According to r2SCAN meta-GGA, Sn at the Zn position next to an interstitial H atom in OZn (charge +1, Cs symmetry, atom: the defect's H, with 1 O as neighbours) has an on-site force constant (stiffest axis, with all other atoms held) of 44.2 eV/Å², an on-site force constant (middle axis, with all other atoms held) of 2.90 eV/Å², an on-site force constant (softest axis, with all other atoms held) of 2.43 eV/Å² and a harmonic zero-point energy with H less that with D of 91 meV.
At the binary-encounter-Bethe (BEB) theory on Hartree-Fock orbitals with an ωB97M-V threshold level, gaseous GaH(OMe) (name: hydrido(methoxo)gallium) (remark: not checked against measurements) shows a total electron-impact ionization cross section at 70 eV of 7.75 Å², a total electron-impact ionization cross section at 100 eV of 7.67 Å², a total electron-impact ionization cross section at 200 eV of 6.35 Å², a total electron-impact ionization cross section at 500 eV of 3.97 Å² and a total electron-impact ionization cross section at 1000 eV of 2.51 Å².
At the optB88-vdW//r2SCAN+rVV10 level, RuO4 adsorbed on a full inhibitor layer of thiophene (bound by thiophene → C4H3S* + ½ H2; 3.9 per nm²) on TiN(100) (clean surface) (simulation cell cross-section 1.78 nm²) (remark: not checked against measurements; its electronic state is in doubt) shows a molecular adsorption energy (negative if bound) of -3.61 eV.
According to rev-vdW-DF2, CH3C(O)CHCHCHC adsorbed on Ru(0001) has a shortest bond from adsorbate C to surface Ru of 1.99 Å, a shortest bond from adsorbate O to surface Ru of 2.18 Å, a longest C-C bond length within the adsorbate of 1.51 Å and a C-O bond length within the adsorbate of 1.34 Å.
At the r2SCAN+rVV10 level, CF₃COOH(ads) on bare β-phase Mo₂N(001) (non-dissociative adsorption, θ = 0.69 nm⁻²) (remark: this method missed its lab check; the surface is metastable, as it has a lower form) shows an adsorption energy (negative if bound) of -2.52 eV.
At the r2SCAN+rVV10 level, the reaction Si-Si + NH3 → Si-NH2 + H-Si of one molecule with one Si-Si bond in Si₄₀C₄₄H₆₀ model of a-SiC:H at 42 at% H (for cleavage of one 2.47 Å bond chosen for its low TS energy, with attack on Si bound to 3 C and 1 Si, the leaving-group Si joined to 3 C and 1 Si at 101°, 110° and 119° to the cleaved bond) (remark: this method missed its lab check on reaction energies; the glass is a bond-switching model) shows a free energy of reaction (each gas at 1 bar, 25 °C) of 0.61 eV, a free energy of reaction (each gas at 1 bar, 400 °C) of 1.23 eV and a free energy of reaction (each gas at 1 bar, 900 °C) of 2.00 eV.
At the rev-vdW-DF2 level, AlH(CH₃)F_ads → Al(CH₃)F_ads + H_ads on aluminum-terminated Al₃Ta(110) (remark: this method puts whole depositions too far uphill) shows a reaction energy (each species adsorbed separately) of 0.64 eV.
At the harmonic transition-state theory on RPBE//rev-vdW-DF2 level, the reaction H2* + Br* → HBr* + H* on Al/Sc-terminated Al3Sc(111) shows a log10 of the forward rate constant in s⁻¹ (200 °C, per site at unit coverages) of 0.2, a log10 of the forward rate constant in s⁻¹ (300 °C, per site at unit coverages) of 2.4, a log10 of the forward rate constant in s⁻¹ (400 °C, per site at unit coverages) of 4.0 and a log10 of the backward rate constant in s⁻¹ (300 °C, per site at unit coverages) of 12.5.
At the B2GP-PLYP-D3(BJ)//ωB97X-D3(BJ) level, the gas-phase dissociative electron attachment e⁻ + W(CO)4(CNMe) → W(CO)3(CNMe)⁻ + CO (CNMe: methyl isocyanide) (remark: not checked against measurements) shows a thermochemical threshold energy at 0 K of 0.50 eV.
At the r2SCAN + Landauer transport level, Ta at the Σ11 (113)[1-10] symmetric tilt grain boundary in fcc Rh (substituting for Rh, 8.35 solute atoms per nm²) (remark: this method missed its lab check on pure metals' clean boundaries; the solute hardly binds there; the solute's site lies off the boundary plane; may not be converged) shows a specific resistance added to the clean boundary's of 0.45 fΩ m², a specific resistance of 0.644 fΩ m², a mean electron reflection probability of 60.3 % and a Landauer conductance per area of 0.9362 ×10¹⁵ S/m².
According to RPBE//rev-vdW-DF2, a (111)-oriented ScSi surface (Cmcm, orthorhombic) (outer planes as cut: Sc/Si/Si/Sc at depths of 0.0/0.1/1.9/2.0 Å, axes: 4.0 × 9.9 × 3.7 Å) (remark: not checked against measurements) has a surface energy of 1.67 J/m².
According to transition-state theory on HSE06-D3(BJ)//r2SCAN+rVV10, the reaction O-[C4H12NSi]* + WCl5 → O-WCl4* + [C4H12NSi]Cl at a full inhibitor layer of bis(dimethylamino)dimethylsilane (bound by SiMe2(NMe2)2 + H* → SiC4H12N* + C2H7N; 1.8 per nm²) on amorphous Al2O3 with 7.2 OH per nm² (1.11 nm² cell, gas at 10 Pa) (remark: not checked against measurements; from a constrained structure, not a true saddle; one patch of a glass that a learned potential made; the slab has a lower form; the true top may be higher; with estimated vibrations) has a Arrhenius activation energy of the reaction from the adsorbed state (400 °C) of 0.41 eV, a log10 of the rate constant of the reaction from the adsorbed state in s⁻¹ (400 °C) of 10.1, a log10 of the reverse rate constant in s⁻¹ (400 °C) of 6.8 and a log10 of the reaction probability per collision (400 °C) of -1.2.
At the r2SCAN+rVV10 level, a Si atom (in SiH3; bonded to 3 H, and to O of the surface) of reacted trisilylamine (split into H6NSi2 (on Si) and SiH3 (on O)) on dried non-crystalline SiO₂ with strained, surface-exposed Si and free OH at an areal density of 1.4 nm⁻² (coverage 0.69 × 10¹⁴ cm⁻²) (remark: one small patch, and a learned potential made the glass; the surface is metastable, as it has a lower form; other products may be lower) shows a shortest bond length Si-H of 1.48 Å, a longest bond length Si-H of 1.49 Å, a bond length Si-O (to the surface) of 1.63 Å and a height above the adsorbate-free surface's top heavy atom of -1.1 Å.
At the r2SCAN on r2SCAN+rVV10 geometries level, the reaction Si-N + H2 → Si-H + H-N of one molecule with one Si-N bond in H-containing amorphous SiOCN (11 at.% H, simulated as Si₄₀O₄₀N₁₈C₁₀H₁₄) (for one 1.77 Å bond taken as typical, with N (3-fold coordinated by Si, at 107° and 122° to the bond) displaced from the attacked Si (coordinated to 1 O, 2 N and 1 C)) (remark: barely checked against measurements; the glass is a bond-switching model; probably about 0.2 eV too low, to judge by coupled cluster on molecules; the attacked bond doesn't fully break) shows a transition-state energy (relative to the free gas and the empty glass) of 2.59 eV and an activation barrier (from the molecule's lowest state beside the bond) of 1.14 eV.
According to HSE06 (partly with r2SCAN force constants) + T-matrix and Boltzmann transport, Ge at the Si position in 4H-CSi (P6₃mc, hexagonal) (4H, Si h-site, charge state 0, isotropic average) (remark: the same calculation in r2SCAN missed its lab check) has a lattice thermal conductivity at 300 K (1e17 defects/cm³) of 470 W/(m K), a lattice thermal conductivity at 300 K (1e18 defects/cm³) of 460 W/(m K), a lattice thermal conductivity at 300 K (1e19 defects/cm³) of 394 W/(m K), a lattice thermal conductivity at 300 K (1e20 defects/cm³) of 236 W/(m K) and a lattice thermal conductivity at 300 K (1e21 defects/cm³) of 103 W/(m K).
According to DFT (PBEsol), the Σ5 (310)[001] symmetric tilt grain boundary in diamond-cubic Si (remark: not checked against measurements) has a work of separation of 2.73 J/m².
According to LAK on r2SCAN geometries, a Zn atom (neighbours O at 1.92, 1.96 and 1.98 Å; nearest metal Zn at 2.74 Å; 1.99 Å from the defect) with the most spin in its sphere at an O vacancy (charge +1; the missing O was bonded to 4 Zn; nearest metals Zn at 2.0 Å, Zn at 2.1 Å, Zn at 2.2 Å, Zn at 3.2 Å and Zn at 3.3 Å) in amorphous indium gallium zinc oxide with an atomic ratio of In:Ga:Zn = 1:1:4 (remark: not checked against measurements; a learned potential made the glass; the isotropic part lacks core polarization; this form is never the stable one in HSE06) has an isotropic ⁶⁷Zn hyperfine coupling of 230 MHz, a principal ⁶⁷Zn hyperfine value (smallest in size) of 218 MHz, a principal ⁶⁷Zn hyperfine value (middle in size) of 220 MHz and a principal ⁶⁷Zn hyperfine value (largest in size) of 250 MHz.
At the harmonic transition-state theory on optB88-vdW//rev-vdW-DF2 level, Al(CH₃CH(CH₂)CH₃)Br* → Al(CH₃CH(CH₂)CH₃)* + Br* on the Al-terminated γ-TiAl(110) surface (remark: the same calculation in rev-vdW-DF2 missed its lab check on barriers) shows a log10 of the forward rate constant in s⁻¹ (200 °C) of 11.2, a log10 of the forward rate constant in s⁻¹ (300 °C) of 11.4, a log10 of the forward rate constant in s⁻¹ (400 °C) of 11.5 and a log10 of the backward rate constant in s⁻¹ (300 °C, per site at unit coverages) of 12.1.
At the PBE0-D3(BJ)//ωB97X-D3(BJ) level, the gas-phase dissociative electron attachment e⁻ + MoCl5(NHMe) → MoCl4(NHMe)⁻ + Cl (remark: not checked against measurements) shows a thermochemical threshold energy at 0 K of -2.29 eV.
At the rev-vdW-DF2 level, the elementary step cyclo-CH(SiH₂)CHCHCHCH* → (Cp)* + SiH₂* on the Si termination of IrSi(011) (cell axes b < a < c) (remark: this method missed its lab check; the saddle is mainly another motion than the bond's breaking) shows an activation barrier from the adsorbed reactant of 0.61 eV.
At the harmonic transition-state theory on rev-vdW-DF2 level, CH₃C(N)NCO(a) → CH₃CN(a) + NCO(a) on the copper (111) surface (remark: this method missed its lab check on barriers) shows a log10 of the forward rate constant in s⁻¹ (200 °C) of 7.5, a log10 of the forward rate constant in s⁻¹ (300 °C) of 8.6, a log10 of the forward rate constant in s⁻¹ (400 °C) of 9.3 and a log10 of the backward rate constant in s⁻¹ (300 °C, per site at unit coverages) of 5.7.
At the HISS level, a self-trapped hole center in the peroxide configuration (q = +2) in amorphous In-Ga-Zn oxide (1:1:2 cation ratio) (Fermi level at the conduction band minimum, against the perfect film) (remark: a learned potential made the glass; not checked against measurements, and a related check on crystals missed) shows a standard deviation over sites at the top of the valence band of the formation energy (charge +2) of 0.22 eV.
At the DFT (PBEsol) level, a free-standing (111) slab, 2.2 nm thick, of Co (Fm-3m, cubic) (11 monolayers) shows a largest atomic magnetic moment of 1.70 μB, a lowest atomic magnetic moment (negative if opposed to the largest) of 1.60 μB and a net sum of the atomic magnetic moments (per 11-atom cell) of 17.89 μB.
According to B2GP-PLYP-D3(BJ)//ωB97X-D3(BJ), the gas-phase dissociation TaMe4 → TaMe3 + CH3 (remark: not checked against measurements; a structure keeps a stray imaginary mode; a ground state's spin is unsure) has a bond dissociation energy at 0 K of 3.04 eV.